r2SCAN on HSE06 geometries predicts that a substitutional Ag impurity at the Si site in 4H-silicon carbide (4H polytype, charge +1, spin 1, on the hexagonal site of Si, about C1 symmetry, nucleus: C with 4 Si at 1.88 to 1.89 Å, 2.9 Å from the atom with the most spin, mean of 2 alike) (remark: in a test radical the isotropic part was over 25% off the all-electron value) has a carbon-13 contact hyperfine coupling of 7.72 MHz and a ¹³C anisotropic hyperfine parameter b (A∥ = a + 2b) of 2.21 MHz.